DFT results

Calculations on rhombohedral N2 Na1 Ta1 in R-3m, no. 166 (on the lattice of CuTaN2) with TPSS yield an effective mass of electrons of 0.77 m_0.